Calculated properties

## bare (110) face of NiAl, Cl atom (in C2H6ClSi; bonded to Si, and to Al of the surface) of reacted SiMe2Cl2 (split into C2H6ClSi (on Al and Ni) and Cl (on Al and Ni)), θ = 1.08 nm⁻²
RPBE ΔSCF on r2SCAN+rVV10 geometries results
remark: not checked against measurements; other products may be lower
core-level Cl 2p3/2 binding-energy shift (relative to Cl bonded to Si in gaseous SiMe2Cl2, after adding the adsorbate-free surface's work function): -1.98 eV

## Ge [P63/mmc], In on Ge's site at the I3 (T2) stacking fault on (0001), charge -1, relative to its site in the bulk
PBEsol on rescaled r2SCAN geometries (VASP) results
remark: not checked against measurements
site energy (1.2 Å from the fault's middle, in hexagonal stacking): -0.001 eV
site energy (2.1 Å from the fault's middle, in cubic stacking): 0.020 eV